Simulation summary

We ran r²SCAN-D4//PBE0-D3(BJ) on the gas-phase reaction SiI3OC(CH3)(CHC(CH3)(O)) → SiIOC(CH3)(CHC(CH3)(O)) + I2 (remark: not checked against measurements) and found that its enthalpy of reaction at 298 K is 197.1 kJ/mol. When the gas-phase reaction Si(CH3)3(NHSi(CH3)3) + Si(OH)3(Si(OH)3) → Si(CH3)3(Si(OH)3) + Si(CH3)3(NHSi(OH)3) (second reactant: a molecular model of an oxygen vacancy, which is an Si-Si bond; surface modeled: silica) is calculated with PBE0-D3(BJ)//ωB97X-D3(BJ) (remark: not checked against measurements), the ΔH_rxn at 298 K is -18.7 kJ/mol. We ran PBE0-D3(BJ)//ωB97X-D3(BJ) on the gas-phase reaction InF3 + HCl → InClF2 + HF and found that its ΔH_rxn at 298 K is -64.3 kJ/mol. When the gas-phase abstraction PtF6 + H → PtF5 + HF is calculated with PBE0-D3(BJ)//ωB97X-D3(BJ) (remark: the same calculation in ωB97M-V missed its lab check on transition metals' reaction enthalpies; strong spin-orbit coupling is left out), the ΔH_rxn at 298 K is -350.0 kJ/mol. We ran ωB97M-V//PBE0-D3(BJ) on the gas-phase reaction ZnEtCl → ZnHCl + C2H4 (remark: not checked against measurements) and found that its enthalpy of reaction at 298 K is 104.2 kJ/mol, its Gibbs free energy of reaction at 298 K and 1 bar is 65 kJ/mol, its Gibbs free energy of reaction at 500 K and 1 bar is 37 kJ/mol and its Gibbs free energy of reaction at 700 K and 1 bar is 9 kJ/mol. We ran rev-vdW-DF2//PBE0-D3(BJ) on the gas-phase reaction AlH2(EtCp) → AlH + cyclo[C(CH2CH3)CHCH2CHCH] (remark: the same calculation in ωB97M-V missed its lab check) and found that its enthalpy of reaction at 298 K is 191.4 kJ/mol. We ran ωB97M-V//PBE0-D3(BJ) on the gas-phase reaction CH3C(O)CHCCH2 → CH2CCHCO + CH3 (remark: not checked against measurements) and found that its enthalpy of reaction at 298 K is 361.4 kJ/mol. When the gas-phase oxidative addition Ir(MeCp) + H2O → IrH(MeCp)(OH) is calculated with ωB97M-V//ωB97X-D3(BJ) (remark: this method missed its lab check on transition metals' reaction enthalpies; strong spin-orbit coupling is left out), the ΔH_rxn at 298 K is -269.2 kJ/mol, the ΔG_rxn (100 °C, 1 bar) is -205.8 kJ/mol, the ΔG_rxn (200 °C, 1 bar) is -188.7 kJ/mol, the ΔG_rxn (300 °C, 1 bar) is -171.7 kJ/mol and the ΔG_rxn (400 °C, 1 bar) is -154.8 kJ/mol. We ran CCSD(T)//PBE0-D3(BJ) on the gas-phase reaction Ir(hfac)(CO)2 → Ir(CO)2 + hfac (hfac: hexafluoroacetylacetonate) (remark: not checked against measurements; spin-orbit coupling is treated only roughly) and found that its enthalpy of reaction at 298 K is 456.2 kJ/mol. We ran RPBE//PBE0-D3(BJ) on the gas-phase reaction ZrBr4 → ZrBr3 + Br (remark: not checked against measurements) and found that its enthalpy of reaction at 298 K is 383.7 kJ/mol. When the gas-phase reaction Ga(nBu)Cl2 → GaHCl2 + C4H8 (C4H8: 1-butene) is calculated with PBE0-D3(BJ) (remark: not checked against measurements), the enthalpy of reaction at 298 K is 132.7 kJ/mol and the reaction entropy ΔSr (298 K, 1 bar) is 168 J/(mol K). We ran CCSD(T)//PBE0-D3(BJ) on the gas-phase reaction Ir(C5Me5)(chd) + H2 → IrH(chd) + C5Me5H (chd: 1,3-cyclohexadiene) (remark: not checked against measurements) and found that its enthalpy of reaction at 298 K is 264.2 kJ/mol. When the gas-phase reaction AlH2(OtBu) → AlH + tBuOH is calculated with ωB97M(2)//PBE0-D3(BJ) (remark: not checked against measurements), the enthalpy of reaction at 298 K is 249.0 kJ/mol. When the gas-phase reaction CH2CCHCCH → CH2CCCCH + H is calculated with CCSD(T)//PBE0-D3(BJ), the enthalpy of reaction at 298 K is 349.7 kJ/mol. We ran ωB97M-V//PBE0-D3(BJ) on the gas-phase reaction TiCl3(O2CH) → TiHCl3 + CO2 (remark: not checked against measurements) and found that its enthalpy of reaction at 298 K is 121.0 kJ/mol, its Gibbs free energy of reaction at 298 K and 1 bar is 77 kJ/mol, its Gibbs free energy of reaction at 500 K and 1 bar is 47 kJ/mol and its Gibbs free energy of reaction at 700 K and 1 bar is 16 kJ/mol. When the gas-phase reaction MoO2Br2 + Si(OCH3)(OSiH3)3 → MoO2(OSi(OSiH3)3)Br + CH3Br (second reactant: a molecular model of a methoxy group; surface modeled: silica) is calculated with ωB97M-V//ωB97X-D3(BJ) (remark: not checked against measurements), the ΔH_rxn at 298 K is -29.3 kJ/mol, the ΔG_rxn (100 °C, 1 bar) is -13.6 kJ/mol, the ΔG_rxn (200 °C, 1 bar) is -9.8 kJ/mol, the ΔG_rxn (300 °C, 1 bar) is -6.0 kJ/mol and the ΔG_rxn (400 °C, 1 bar) is -2.4 kJ/mol. When the gas-phase ligand exchange HfCl4 + Al(C2H5)3 → Hf(C2H5)Cl3 + Al(C2H5)2Cl is calculated with PBE0-D3(BJ)//ωB97X-D3(BJ) (remark: not checked against measurements), the ΔH_rxn at 298 K is 6.8 kJ/mol. When the gas-phase addition Mo((CH3)3CN)2(N(CH3)2)2 + NH3 → Mo((CH3)3CNH)((CH3)3CN)(N(CH3)2)2(NH2) is calculated with PBE0-D3(BJ)//ωB97X-D3(BJ) (remark: not checked against measurements), the ΔH_rxn at 298 K is 29.5 kJ/mol. We ran CCSD(T)//ωB97X-D3(BJ) on the oxidative addition reaction IrH(CO)3 + HCl → IrH2Cl(CO)3 in the gas phase (remark: the same calculation in ωB97M-V missed its lab check on transition metals' reaction enthalpies) and found that its ΔH_rxn at 298 K is -86.4 kJ/mol. We ran ωB97M-V//ωB97X-D3(BJ) on the homogeneous gas-phase silylation step CrO2Cl2 + Si2H6 → CrO2(SiH3)Cl + SiH3Cl (remark: not checked against measurements; a species has a lower, rearranged form) and found that its ΔH_rxn at 298 K is -71.6 kJ/mol, its ΔG_rxn (100 °C, 1 bar) is -77.7 kJ/mol, its ΔG_rxn (200 °C, 1 bar) is -78.9 kJ/mol, its ΔG_rxn (300 °C, 1 bar) is -79.9 kJ/mol and its ΔG_rxn (400 °C, 1 bar) is -80.9 kJ/mol. When the gas-phase addition MoOCl4 + HCl → Mo(OH)Cl5 is calculated with CCSD(T)//ωB97X-D3(BJ) (remark: not checked against measurements), the ΔH_rxn at 298 K is 98.5 kJ/mol. We ran RPBE//PBE0-D3(BJ) on the gas-phase reaction MoO2F → MoOF + O (remark: not checked against measurements) and found that its enthalpy of reaction at 298 K is 640.7 kJ/mol. When the gas-phase reaction SiHMe(OEt)2 + H2O → SiH(OH)(OEt)2 + CH4 is calculated with ωB97M(2)//PBE0-D3(BJ), the enthalpy of reaction at 298 K is -111.8 kJ/mol. We ran PW6B95-D3(BJ)//ωB97X-D3(BJ) (ωB97X-V for some structures) on the bimolecular gas-phase abstraction [Ni(dmap)2] + H → [Ni(CH3N(CH2)CH2CH(CH3)O)(dmap)] + H2 (dmap: 1-dimethylamino-2-propoxide) (remark: the same calculation in ωB97M-V missed its lab check on transition metals' reaction enthalpies; spin-contaminated) and found that its ΔH_rxn at 298 K is -66.8 kJ/mol.